First-principles data

When a surface Zn atom (bonded to 4 O, and to O of the adsorbate; 1.2 Å below the adsorbate-free surface's top heavy atom) beside reacted H2O2 (split into HO2 (on Zn) and H (on O)) on ZnO(0001) (wurtzite, hydroxylated, 5.6 bridging OH/nm²) (coverage 0.92 per nm²) is calculated with r²SCAN ΔSCF on r²SCAN+rVV10 geometries (remark: the slab has an unscreened polarization field; other products may be lower), the relaxation contribution to the Zn 2p3/2 chemical shift with respect to the substrate peak is 0.34 eV.